First-principles data

According to DFT-r2SCAN, the (0001) surface of α-quartz SiO2 [P3221] (9.1 Å film) has an electron affinity of 4.3 eV. In experiments on SiO2 (amorphous), the electron affinity is 0.9 eV (300 K, approximate).

According to DFT-r2SCAN, the (11-20) surface of Al5N2P2As [R3m] (7.1 Å film) has an electron affinity of 3.8 eV.

According to DFT-PBE, the (001) ordered Sn0.5Si0.5 surface [Pmma] (H-passivated thin film, t = 12.2 Å) has an electron affinity of 4.4 eV.

According to HSE06@PBE, the (010) ordered In0.5Al0.5P surface [Cm] (10.0 Å thick film) has an electron affinity of 3.6 eV.

According to DFT-PBE, a 2D sheet of 3R-MoSe2 [R3m] (4 monolayers) (remark: doubtful) has an electron affinity of 4.2 eV.

According to DFT-PBE, the (0001) hexagonal LaCl3 surface [P63/m] (4.4 Å thick film) has an electron affinity of 3.7 eV.

At the DFT-r2SCAN level, the (100) face of indium aluminum antimonide InAl2Sb3 [Imm2] (6.7 Å thick film) shows an electron affinity of 4.7 eV.

According to DFT-r2SCAN, a sheet of tetradymite-type Bi2Te2Se [R-3m] (2 layers) has an electron affinity of 4.5 eV.

According to optB86b-vdW, a 2D sheet of 1T-HfS2 [P-3m1] (3 monolayers) has an electron affinity of 5.4 eV.

At the DFT-PBE level, the (11-20) surface of Si2GeSn [R3m] (6.1 Å film, hydrogen-capped) shows an electron affinity of 3.3 eV.

According to DFT-PBEsol, the (110) ordered Ge0.4Si0.6 surface [C2/m] (H-passivated thin film, t = 7.7 Å) has an electron affinity of 3.4 eV.

According to PBE+D3(BJ), a 2D sheet of Sb2Te3 [R-3m] (2 monolayers) has an electron affinity of 4.3 eV.

At the rSCAN level, the (111) face of potassium telluride K2Te [Fm-3m] (19.0 Å thick film) shows an electron affinity of 1.3 eV.

At the DFT (LDA) level, the (11-20) surface of wurtzite MgTe [P63mc] (6.8 Å film) shows an electron affinity of 3.2 eV.

At the MS2 level, the (110) face of indium antimonide InSb (9.2 Å thick film) shows an electron affinity of 3.9 eV. As measured, it has an electron affinity of 4.59 eV (single crystal, (110) face, photoelectric threshold minus gap).

At the B3LYP level, a sheet of ZrSnS4 [P2/m] (2 layers) shows an electron affinity of 6.0 eV.